1. HfZrCo2Sb2 [Pm]: r2SCAN meta-GGA hole effective mass along b 1.4 mₑ, effective mass of holes in the a direction 1.4 mₑ, effective mass of holes along c* 1.5 mₑ
2. LiAl(NH₂)₄ [P2₁/c, monoclinic]: r²SCAN+rVV10 effective mass of holes in the a direction 5.4 mₑ, effective mass of holes along c* 20 mₑ, hole effective mass along b 24 mₑ
3. Ga₂TiF₆ [P3̄m1, trigonal]: r²SCAN+U+rVV10 effective hole mass parallel to the ab plane 0.26 mₑ, mh* along c 4.0 mₑ
4. C₂H₆CsNO₄S₂ [P2₁/c, monoclinic]: r²SCAN+rVV10 hole effective mass along b 2.8 mₑ, hole effective mass at 13° from the normal to the bc plane 20 mₑ
5. Ba₂YInO₅ [Cmc2₁, orthorhombic]: r2SCAN meta-GGA mh* along c 4.4 mₑ, effective mass of holes in the a direction 6.7 mₑ, hole effective mass along b 12 mₑ
6. Cu₂GeS₃ [Fdd2, orthorhombic]: r2SCAN meta-GGA mh* along c 0.60 mₑ, effective mass of holes in the a direction 0.79 mₑ, hole effective mass along b 1.1 mₑ
7. Rb₂SnAsH [P2₁/m, monoclinic]: r²SCAN+rVV10 mh* (2° from c*) 0.30 mₑ, hole effective mass along b 1.3 mₑ, hole mass 2° off the a-axis 1.8 mₑ
8. Rb₂Ni(SeO₄)₂·6H₂O [P2₁/c, monoclinic]: r²SCAN+U hole mass 4° off the a-axis 3.5 mₑ, mh* (4° from c*) 18 mₑ
9. Na₃PtO₄ [P2/c, monoclinic]: r2SCAN meta-GGA hole effective mass at 8° from the c axis 0.92 mₑ, hole effective mass along b 3.3 mₑ, hole effective mass at 8° from the normal to the bc plane 5.0 mₑ
10. C6H26N4O10S2 [P-1]: r²SCAN+rVV10 mh* at 2° from [101] 22 mₑ, hole effective mass at 10° from the normal to the ac plane 33 mₑ
11. NaTlCd₂O₄ [I4/mmm, tetragonal]: r2SCAN meta-GGA effective hole mass parallel to the ab plane 1.6 mₑ, mh* along c 0.48 mₑ
12. Rb₃NaZn₂F₈ [P3̄m1, trigonal]: r2SCAN meta-GGA effective hole mass parallel to the ab plane 10 mₑ
13. CsCuZnTe₂ [Cmme, orthorhombic]: r²SCAN+rVV10 hole effective mass along b 0.59 mₑ, mh* along c 1.2 mₑ, effective mass of holes in the a direction 1.7 mₑ
14. NaPmBr₄ [P2/m, monoclinic]: r²SCAN+rVV10 hole effective mass at 4° from the normal to the bc plane 0.72 mₑ, hole effective mass along b 2.6 mₑ, hole effective mass at 4° from the c axis 3.4 mₑ
15. (NH₄)₂Ni(H₂P₂O₇)₂·2H₂O [P1̄, triclinic]: r²SCAN+U+rVV10 effective mass of holes at 7° to the b-axis 10 mₑ, mh* (16° from c*) 32 mₑ
16. Cs3NaNp2S6 [C2/m]: r²SCAN+rVV10 hole effective mass at 9° from the normal to the bc plane 4.4 mₑ, hole effective mass at 9° from the c axis 14 mₑ
17. SrDy2O4 [Pnma]: r2SCAN meta-GGA mh* along c 2.4 mₑ, effective mass of holes in the a direction 3.3 mₑ, hole effective mass along b 3.6 mₑ
18. C₁₂H₁₈N₈O₆ [P1̄, triclinic]: r²SCAN+rVV10 effective mass of holes in the a direction 3.4 mₑ, mh* at 21° from [111] 13 mₑ
19. CsHgSbTe₃ [Cmc2₁, orthorhombic]: r²SCAN+rVV10 effective mass of holes in the a direction 0.31 mₑ, mh* along c 0.35 mₑ, hole effective mass along b 0.61 mₑ
20. ordered Rb₀.₂K₀.₈Cl [C2/m, monoclinic]: r²SCAN+rVV10 hole effective mass at 4° from the normal to the bc plane 3.7 mₑ, hole effective mass along b 3.7 mₑ, hole effective mass at 4° from the c axis 3.9 mₑ
21. Li₂MgGeBr₆ [R3, rhombohedral]: r²SCAN+rVV10 effective hole mass parallel to the ab plane 2.3 mₑ, mh* along c 6.7 mₑ
22. Sr₂LaGaSe₅ [Cmc2₁, orthorhombic]: r²SCAN+rVV10 hole effective mass along b 0.45 mₑ, effective mass of holes in the a direction 2.5 mₑ, mh* along c 3.5 mₑ
23. MgCd5As2Cl6 [P-3m1]: r²SCAN+rVV10 effective hole mass parallel to the ab plane 9.9 mₑ
24. CoTi₂O₅ [C2/c, monoclinic]: r²SCAN+U hole effective mass along b 1.7 mₑ, hole effective mass at 7° from the c axis 1.8 mₑ, hole effective mass at 7° from the normal to the bc plane 16 mₑ